First-principles data

- 4H-carborundum, complex of silicon on the carbon site and vanadium incorporated on the silicon sublattice, 4H polytype, charge +3, Cs symmetry, local vibrational mode: the 2nd highest of 4, mostly of atoms other than the defect's Si, in a phonon gap: PBEsol at r2SCAN's lattice (remark: its lab check passed, but had no case like this) harmonic frequency 681 cm^-1
- 2H-WS2 [P63/mmc], C on S's site next to C on S's site, 2H polytype, at the measured lattice, charge -2, D3h symmetry, local vibrational mode: the 2nd highest of 5, shared by the defect's C and C, 2-fold degenerate: PBEsol harmonic frequency 714 cm^-1
- NH2/H-terminated Si(100)-(2×1) (one of each per dimer, all NH2 on the same side of the dimer row), band of the wag of NH2 bonded to Si (4 modes per cell) at the reacting site before the step N-H* + HfCl4 → N-HfCl3* + HCl, 1.2 nm² cell: PBEsol intensity-weighted mean harmonic frequency 520 cm^-1
- one-third dissociated H2S monolayer on zinc-blende ZnS(110) (one molecule per surface Zn, fragments SH and H), band of the S-H stretch of hydrogen-bonded SH2 bonded to Zn (the lower in wavenumber of 2 such; one mode per cell) at the reacting site after the step S-H* + SiMe3(NMe2) → S-SiMe3* + HNMe2, 1.2 nm² cell: rev-vdW-DF2 (remark: the product may have lower forms) harmonic vibrational frequency 1790 cm^-1